Simulation summary

r²SCAN run on beryllium [P-3m1] finished: logarithmically averaged phonon energy ħω_log = 60.2 meV, r2SCAN-calculated λ × mean-squared phonon energy = 506 meV²
PBEsol run on technetium [P-3m1] finished: logarithmically averaged phonon energy ħω_log = 17.7 meV, clean-limit London penetration depth = 37 nm, superconducting coherence length in the clean limit = 20 nm, relative spread of the superconducting gap Δk across the Fermi surface = 34 %, twice the first moment of the Eliashberg function α²F(ω) = 411 meV²
PBEsol run on HgMg2Ra3 [P4/mmm] finished: logarithmically averaged phonon energy ħω_log = 6.8 meV, twice the first moment of the Eliashberg function α²F(ω) = 34 meV²
PBEsol run on SrAu5 [P6/mmm] finished: logarithmically averaged phonon energy ħω_log = 6.9 meV, twice the first moment of the Eliashberg function α²F(ω) = 24 meV²
PBEsol run on As3SeZr2 [P4mm] finished: logarithmically averaged phonon energy ħω_log = 18.2 meV, twice the first moment of the Eliashberg function α²F(ω) = 124 meV²
PBEsol run on LiGa3 [Pm-3m] finished: logarithmically averaged phonon energy ħω_log = 12.8 meV, clean-limit London penetration depth = 25 nm, superconducting coherence length in the clean limit = 337 nm, relative spread of the superconducting gap Δk across the Fermi surface = 20 %, twice the first moment of the Eliashberg function α²F(ω) = 181 meV²
r²SCAN run on AlB6Mg2 [P6/mmm] finished: logarithmically averaged phonon energy ħω_log = 63.7 meV, London magnetic penetration depth of the defect-free crystal from r2SCAN = 37 nm, clean-limit coherence length (r2SCAN) = 477 nm, spread of SC gap Δ(k) over the FS, r2SCAN = 419 %, r2SCAN-calculated λ × mean-squared phonon energy = 2270 meV²
PBEsol run on CNScTi [R3m] finished: logarithmically averaged phonon energy ħω_log = 42.3 meV, twice the first moment of the Eliashberg function α²F(ω) = 589 meV²